First-principles data

With r2SCAN+rVV10, we obtain for P63mc InN(11-20) on F-43m AlAs(110) a work of separation W_sep of 1.52 J m-2, a closest atomic contact across the interface of 1.85 Å and an interface dipole Δ of -0.732 eV.
With r2SCAN+rVV10, we obtain for Fm-3m Li2O(111) on P63/mmc LiO(0001) a work of separation W_sep of 1.11 J m-2, a closest atomic contact across the interface of 1.86 Å and an interface dipole Δ of 0.864 eV.
Calculations on Pnma LaAsTe(101) on F-43m ZnTe(100) with r2SCAN+rVV10 yield a work of separation W_sep of 0.500 J m-2, a closest atomic contact across the interface of 2.66 Å and an interface dipole Δ of -0.956 eV.
With r2SCAN+rVV10, we obtain for cubic TaC (100) on top of rhombohedral B (01-12) (remark: this method failed a lab check: work of separation) a work of separation W_sep of 1.99 J m-2.
With r2SCAN+rVV10, we obtain for cubic SrF2 (110) on top of orthorhombic SrBi2Ta2O9 (110) a work of separation W_sep of 1.22 J m-2, a closest atomic contact across the interface of 2.03 Å and an interface dipole Δ of -1.68 eV.
Calculations on Fm-3m CaF2(111) on P-3m1 SnSe2(0001) with r2SCAN+rVV10 yield a work of separation W_sep of 0.305 J m-2, a closest atomic contact across the interface of 3.35 Å and an interface dipole Δ of 0.233 eV.
Calculations on P6/mmm TaB2(10-12) on I-43m Ca4Al6O13(100) with r2SCAN+rVV10 (remark: this method failed a lab check: work of separation) yield a work of separation W_sep of 1.56 J m-2.
With r2SCAN+rVV10, we obtain for orthorhombic SrGd2O4 (001) on top of ferroelectric orthorhombic HfO2 (110) a work of separation W_sep of 2.13 J m-2, a closest atomic contact across the interface of 2.01 Å and an interface dipole Δ of -0.460 eV.